monoclinic Sr3Sc2Bi4 (C2/m) was studied in r²SCAN+rVV10, where its scandium 3d occupation number per atom equals 1.7, its barycentre of the filled part of the Sc 3d band referenced to the valence band edge Ev equals -1.46 eV, its bismuth 6s occupation number per atom equals 1.8, its barycentre of the filled part of the Bi 6s band referenced to the valence band edge Ev equals -10.18 eV, its bismuth 6p occupation number per atom equals 4.5 and its barycentre of the filled part of the Bi 6p band referenced to the valence band edge Ev equals -1.59 eV.
CoSbTe (P213) was studied in r2SCAN, where its cobalt 3d occupation number per atom equals 8.0, its barycentre of the filled part of the Co 3d band referenced to the valence band edge Ev equals -1.32 eV, its antimony 5s occupation number per atom equals 1.7, its barycentre of the filled part of the Sb 5s band referenced to the valence band edge Ev equals -8.93 eV, its antimony 5p occupation number per atom equals 3.3 and its barycentre of the filled part of the Sb 5p band referenced to the valence band edge Ev equals -2.96 eV.
monoclinic V3MnGa (C2/m) was studied in r2SCAN, where its gallium 4p occupation number per atom equals 2.7 and its Ga 4p-band center vs. EF (occupied states) equals -3.10 eV.
Within r²SCAN+rVV10, rhombohedral Y3In3TiSe8 (R-3m) is found to have a selenium 4p occupation number per atom of 4.6 and a Se 4p-band center vs. EF (occupied states) of -3.39 eV.
tetragonal ordered Hg0.5Zn0.5O (I-42d) was studied in r2SCAN, where its mercury 5d occupation number per atom equals 9.9, its Hg 5d-band center vs. EF (occupied states) equals -5.51 eV, its zinc 3d occupation number per atom equals 9.9, its Zn 3d-band center vs. EF (occupied states) equals -4.63 eV, its oxygen 2p occupation number per atom equals 5.3 and its O 2p-band center vs. EF (occupied states) equals -2.95 eV.
monoclinic Li2PbThSe4 (P2/m) was studied in r²SCAN+rVV10, where its selenium 4p occupation number per atom equals 4.7 and its barycentre of the filled part of the Se 4p band referenced to the valence band edge Ev equals -2.26 eV.
Within r2SCAN, Pd5CdSe (P4/mmm) is found to have a palladium 4d occupation number per atom of 9.4, a Pd 4d-band center vs. EF (occupied states) of -2.68 eV, a cadmium 4d occupation number per atom of 10, a Cd 4d-band center vs. EF (occupied states) of -8.59 eV, a selenium 4p occupation number per atom of 4.2 and a Se 4p-band center vs. EF (occupied states) of -5.71 eV.
orthorhombic BiCl2F (Immm) was studied in r²SCAN+rVV10, where its bismuth 6s occupation number per atom equals 1.9, its barycentre of the filled part of the Bi 6s band referenced to the valence band edge Ev equals -8.63 eV, its bismuth 6p occupation number per atom equals 1.3, its barycentre of the filled part of the Bi 6p band referenced to the valence band edge Ev equals -3.65 eV, its chlorine 3p occupation number per atom equals 5.4 and its barycentre of the filled part of the Cl 3p band referenced to the valence band edge Ev equals -1.87 eV.
monoclinic Y8NiCu2 (C2/m) was studied in r2SCAN, where its yttrium 4d occupation number per atom equals 2.1, its Y 4d-band center vs. EF (occupied states) equals -1.28 eV, its nickel 3d occupation number per atom equals 8.8, its Ni 3d-band center vs. EF (occupied states) equals -2.02 eV, its copper 3d occupation number per atom equals 9.6 and its Cu 3d-band center vs. EF (occupied states) equals -3.21 eV.
orthorhombic MgMn2S4 (Imma) was studied in r2SCAN, where its manganese 3d occupation number per atom equals 5.2, its barycentre of the filled part of the Mn 3d band referenced to the valence band edge Ev equals -3.38 eV, its sulfur 3p occupation number per atom equals 4.9 and its barycentre of the filled part of the S 3p band referenced to the valence band edge Ev equals -3.33 eV.
Mg4PtAu (R-3m) was studied in r2SCAN, where its platinum 5d occupation number per atom equals 9.6, its Pt 5d-band center vs. EF (occupied states) equals -3.34 eV, its gold 5d occupation number per atom equals 9.9 and its Au 5d-band center vs. EF (occupied states) equals -5.28 eV.
Within r2SCAN, tetragonal Nb8N (P42/mnm) is found to have a niobium 4d occupation number per atom of 4.1, a Nb 4d-band center vs. EF (occupied states) of -1.72 eV, a nitrogen 2p occupation number per atom of 4.0 and a N 2p-band center vs. EF (occupied states) of -5.69 eV.